Simulation summary

| formula | case | method | remark | result |
|---|---|---|---|---|
| the gas-phase ligand exchange Nb((CH3)3CN)(N(CH3)2)3 + SiH(CH3)3 → NbH((CH3)3CN)(N(CH3)2)2 + Si(CH3)3(N(CH3)2) | - | r²SCAN-D4 on a saddle from the learned potential OrbMol-v2 | not checked against measurements; DFT didn't confirm this saddle | transition-state electronic energy relative to the separated reactants (singlet path) 36.9 kJ/mol |
| gas-phase ligand exchange Rh(acac)(cod) + SiH2Cl2 → RhH(cod) + SiHCl2OC(CH3)(CHC(CH3)(O)) | acac: acetylacetonate, cod: 1,5-cyclooctadiene | PBE0-D3(BJ) on a saddle from the learned potential OrbMol-v2 | not checked against measurements; DFT didn't confirm this saddle | transition-state electronic energy relative to the separated reactants (singlet path) 102.2 kJ/mol |
| gas-phase reaction CoCp(CO) + Si(OH)3(Si(OH)3) → Co(Si(OH)3)2Cp(CO) | second reactant: a molecular model of an oxygen vacancy, which is an Si-Si bond; surface modeled: silica | PW6B95-D3(BJ) on a saddle from the learned potential OrbMol-v2 | not checked against measurements; DFT didn't confirm this saddle | transition-state electronic energy relative to the separated reactants (triplet path, step 2 of 2) -23.5 kJ/mol |
| the gas-phase oxidative addition CuI + CH3CH2I → Cu(C2H5)I2 | - | PW6B95-D3(BJ) on a saddle from the learned potential OrbMol-v2 | not checked against measurements; DFT didn't confirm this saddle; backside and radical paths weren't searched | transition-state electronic energy relative to the separated reactants (singlet path) -39.3 kJ/mol |